BaMgAuAg [No. 160], neutral missing Mg atom (VMg), 32-atom cell, from the pure elements by r2SCAN meta-GGA => E_form 1.12 eV
GaAlS3 [Pnma], neutral Al-on-Ga antisite, 40-atom cell, from the pure elements by GGA-PBEsol => E_form -0.93 eV
Ti₄GaGe₇ [No. 5], neutral missing Ti atom (VTi) (next to 10 Ge), 48-atom cell, from the pure elements by PET-OMat-S (machine-learned potential) => E_form 2.25 eV
Zn₇S₆Se [No. 8], neutral interstitial S (Sᵢ), 28-atom cell, from the pure elements by PET-OMAD-S (machine-learned potential) => E_form 2.11 eV
Sr₂CaWN₄ [No. 31], neutral missing N atom (VN) (site 1 of 3), 32-atom cell, from the pure elements by r2SCAN meta-GGA => E_form 3.29 eV
Hg₆SeTe₅ [No. 6], neutral missing Te atom (VTe) (site 2 of 5), 24-atom cell, from the pure elements by PET-MAD-S 1.6 (machine-learned potential) => E_form 1.53 eV
La₄Sb₃O₄ [No. 5], neutral missing O atom (VO) (site 2 of 3), 33-atom cell, from the pure elements by GGA-PBEsol => E_form 5.75 eV
Na₃Ba₃PBi₂ [No. 157], neutral missing Bi atom (VBi), 27-atom cell, from the pure elements by HSE06 hybrid DFT (remark: doubtful: it includes the strain energy of another functional's geometry) => E_form 3.69 eV
CaCu₁₂ [No. 12], neutral missing Cu atom (VCu) (site 2 of 3), 26-atom cell, Ca-rich by SOGGA (remark: doubtful: it includes the strain energy of another functional's geometry) => E_form 1.12 eV
SnSiGe₂ [No. 21], neutral missing Si atom (VSi) (site 1 of 2), 24-atom cell, from the pure elements by SevenNet-l3i5 (machine-learned potential) => E_form 1.18 eV
MgNb₂Ir₃ [No. 123], neutral Ir on the Mg site (IrMg), 24-atom cell, from the pure elements by PET-OMAD-S (machine-learned potential) => E_form 1.35 eV
HfZr₂MoC₄ [No. 160], neutral missing Hf atom (VHf), 32-atom cell, from the pure elements by GGA-PBEsol => E_form 8.10 eV
HfTi₂O₆ [No. 8], neutral interstitial O (Oᵢ), 36-atom cell, from the pure elements by HSE06 hybrid DFT => E_form 1.84 eV
Ti₂Zr₂MoC₅ [No. 160], neutral missing C atom (VC) (site 5 of 5), 40-atom cell, from the pure elements by r²SCAN+D3(BJ) => E_form 0.24 eV
Pb₆SeTe₅ [No. 47], neutral missing Pb atom (VPb) (site 2 of 4), 24-atom cell, from the pure elements by DFT-LDA (remark: doubtful: it includes the strain energy of another functional's geometry) => E_form 2.45 eV
TiSnS₃Se, neutral missing S atom (VS) (site 2 of 3) in a sheet, 36-atom cell, from the pure elements by GGA-PBEsol => E_form 0.18 eV